At the r²SCAN+rVV10 level, an unsupported (010) nanosheet comprising 6 cationic layers of m-HfO2 (P21/c) (-1.5% equibiaxial strain, adsorbate-free) (remark: not checked against measurements; the k-mesh can miss a band edge) shows an average ionization potential of the two surfaces of 8.47 eV, an electron affinity χ (two-surface average) of 4.06 eV and a calculated band gap Eg (counting any surface states) of 4.41 eV.
At the one-shot HSE06 on r²SCAN+rVV10 orbitals and geometries level, an unsupported orthorhombic TiO2(110) film (α-PbO2 type, Pbcn, 2 cation layers) (pristine surface, indexed using lattice parameters 4.5, 5.5 and 4.9 Å) (remark: this method missed its lab check; the k-mesh can miss a band edge) shows an average bulk-referenced IP of the two surfaces of 7.94 eV.
At the HSE06 on r²SCAN+rVV10 geometries level, an unsupported (010) nanosheet comprising 6 cationic layers of m-Hf0.5Zr0.5O2 (P21/c) (cations ordered in alternating Hf and Zr planes, 1 NH3 per surface, in-plane cell area 27 Å²) (remark: not checked against measurements; sensitive to the arrangement of H; the k-mesh can miss a band edge) shows an ionization potential (IP) at the face with the higher vacuum level of 6.95 eV, an ionisation potential referenced to the lower of the two faces' vacuum levels of 6.90 eV, an electron affinity (EA) at the higher-vacuum-level face of 1.86 eV, an electron affinity of the surface with the lower vacuum level of 1.81 eV and a calculated band gap Eg (counting any surface states) of 5.09 eV.
According to HSE06 on r²SCAN+rVV10 geometries, an unsupported (-101) nanosheet comprising 8 cationic layers of m-ZrO2 (P21/c) (-1.5% equibiaxial strain, adsorbate-free) (remark: not checked against measurements; the k-mesh can miss a band edge) has an average ionization potential of the two surfaces of 7.30 eV, an electron affinity χ (two-surface average) of 2.15 eV and a calculated band gap Eg (counting any surface states) of 5.15 eV.